Crystal  Space group  System  Method  Activation energy for H diffusion with 2% H vacancies from MD with a universal potential [eV]
Y$_3$CaH$_{11}$  R3m  element: H, temperature: 600, vacancies: 2  PET-MAD, by classical dynamics  0.44
cubic perovskite BaLiH$_3$  -  element: H, temperature: 600, vacancies: 2  PET-MAD, by classical dynamics  0.44
BaCaH4  Pmc21  element: H, temperature: 600, vacancies: 2  PET-MAD, by classical dynamics  0.81